DFT results

* In4GaB2P7 [Imm2]: MACE-MPA-0 (machine-learned potential) bulk modulus 70 GPa
* YScTi2V2Ir4 [C222], (001) in-plane biaxial strain of -3%: HSE06 calculated band gap 0.0 eV